Calculated properties

AlN(0001) with 3/4 ML of F (1 ML = one per top-layer Al atom), surface Al atom (bonded to 3 N, and to S of the adsorbate; 1.7 Å below the adsorbate-free surface's top heavy atom) beside intact adsorbed H2S, adsorption density 1.00 nm⁻² / PBEsol ΔSCF on r2SCAN+rVV10 geometries (remark: its lab check passed, but had no case like this; the slab has an unscreened polarization field; the slab's own field lowers the top's lines by roughly 0.55 eV against the substrate's; a bond of the surface opens) / aluminum 2p3/2 core-electron binding energy shift (ΔCEBE) from the same level in the substrate: 0.14 eV
bare a-Al₂O₃ surface, surface Al atom (bonded to 5 O; 2.4 Å below the adsorbate-free surface's top heavy atom; one of 2 alike) beside intact adsorbed pyridine, adsorption density 0.90 nm⁻² / r2SCAN ΔSCF on r2SCAN+rVV10 geometries (remark: one small patch, and a learned potential made the glass; a bond of the surface opens) / aluminum 2p3/2 core-electron binding energy shift (ΔCEBE) from the same level in the substrate: 0.13 eV / initial-state term of ΔEB(Al 2p3/2) relative to the substrate line: 0.04 eV / final-state contribution to the Al 2p3/2 core-level shift relative to the substrate peak: 0.09 eV